## Sn(100) coating on BaO-terminated BaZrO₃(001) (cubic perovskite type)
r²SCAN+rVV10 results
remark: this method failed a lab check: a work of adhesion's change between two substrates
work of separation W_sep: 0.64 J m⁻²
work of adhesion (limited to the metal's work of cohesion): 0.64 J m⁻²
contact angle θ: 85 °

## orthorhombic CrB(010) deposited on body-centered cubic W(100)
r²SCAN+rVV10 results
work of separation W_sep: 6.23 J m⁻²
smallest cross-interface atomic separation: 2.14 Å
contact potential difference Φ(CrB) − Φ(W): 0.55 eV

## rhombohedral RbHoSe₂(10-14) deposited on trigonal Cs₂PtC₂(10-10)
r²SCAN+rVV10 results
work of separation W_sep: 0.22 J m⁻²
smallest cross-interface atomic separation: 3.32 Å
interface dipole: 0.76 eV

## orthorhombic Cu₃Ge(001) deposited on cubic CoSi₂(111)
r²SCAN+rVV10 results
work of separation W_sep: 2.24 J m⁻²
smallest cross-interface atomic separation: 2.25 Å
contact potential difference Φ(Cu₃Ge) − Φ(CoSi₂): -0.57 eV